Computed values

r2SCAN meta-GGA gives the (010) surface of Y2Se3 (C2/c) (6.0 Å film) a γ_surf of 0.52 J m⁻². DFT (PBEsol) gives the (001) facet of ScSbO4 (P21/c) (7.9 Å slab) a γ_surf of 1.43 J m⁻². HSE06 hybrid DFT gives the (100) facet of stannite Cu2HgGeS4 (13.6 Å slab) (remark: doubtful: it includes the strain energy of another functional's geometry) a γ_surf of 0.88 J m⁻². HISS+SOC predicts that the (010) surface of TaNb2Mo3 (Cmmm) (9.2 Å film) (remark: doubtful: it includes the strain energy of another functional's geometry) has a γ_surf of 2.83 J m⁻². HSE06 hybrid DFT predicts that the (110) facet of TiVZn4 (P4/mmm) (3.8 Å slab) (remark: doubtful: it includes the strain energy of another functional's geometry) has a γ_surf of 1.30 J m⁻². DFT (PBEsol) predicts that the (10-10) facet of RhGe4 (P3121) (14.3 Å slab) has a γ_surf of 1.17 J m⁻². r2SCAN meta-GGA predicts that the (001) facet of BaAgSn (P213) (7.3 Å slab) (remark: doubtful: it includes the strain energy of another functional's geometry) has a γ_surf of 0.47 J m⁻². HSE06 hybrid DFT gives the (110) surface of Rh5Cu (P4/mmm) (7.6 Å film) (remark: doubtful: it includes the strain energy of another functional's geometry) a γ_surf of 2.55 J m⁻². PET-OMat-S (machine-learned potential) gives the (0001) facet of MnPt3 (P63/mmc) (4.5 Å slab) a γ_surf of 1.45 J m⁻². r2SCAN meta-GGA predicts that the (100) facet of NbRhNi (Amm2) (17.3 Å slab) has a γ_surf of 2.47 J m⁻². DFT (PBEsol) gives the (100) surface of SrRuSb2 (P4/nmm) (6.5 Å film) a γ_surf of 1.00 J m⁻². HSE06 hybrid DFT gives the (100) facet of YNiAl2 (Cmmm) (4.2 Å slab) (remark: doubtful: it includes the strain energy of another functional's geometry) a γ_surf of 1.55 J m⁻².